Simulation summary

Crystal  Case  Method  Remark  Initial-state O 1s binding-energy shift (relative to its element's mean in the defect-free film) [eV]  Initial-state O 1s binding-energy shift (relative to the same atom without the defect) [eV]
a-Ga₂O₃  O atom (bonded to 3 Ga; 3.53 Å from the defect) at an O vacancy (charge +2; the missing O was bonded to 4 Ga; nearest metals Ga at 1.9 Å, Ga at 2.1 Å, Ga at 2.4 Å, Ga at 2.6 Å and Ga at 3.1 Å)  DFT (r2SCAN)  not checked against measurements; a learned potential made the glass; without the cell's charged background, about 0.2 eV higher per unit of positive charge; with the core hole its sign may differ  0.47  0.38
low-density a-InGaZnO₄ model with ρ = 5.24 g·cm⁻³  O atom (bonded to 1 In and 2 Ga; 3.02 Å from the defect) at interstitial H (charge -1; as H on metal; nearest metals In at 1.8 Å, In at 1.9 Å, Zn at 2.6 Å, Ga at 2.8 Å and In at 3.4 Å)  DFT (r2SCAN)  not checked against measurements; a learned potential made the glass; usually not the lowest form at this charge; includes a lasting rearrangement of the glass; without the cell's charged background, about 0.2 eV higher per unit of positive charge; with the core hole its sign may differ  0.09  -0.08